## Cd2Se3Zn in Imm2, (010)-oriented surface, 18.9 Å film
TASK results
E_vac − E_VBM: 5.89 eV

## Li2S in Pnma, (010) surface, 5.6 Å film
DFT (r2SCAN) results
E_vac − E_VBM: 5.37 eV

## CaSe4Y2 in Imma, (110)-oriented surface, 8.7 Å film
MS1 results
E_vac − E_VBM: 5.31 eV

## Pb3S5Zn2 in C2/m, (010)-oriented surface, 6.1 Å film
vdW-DF2 results
E_vac − E_VBM: 5.40 eV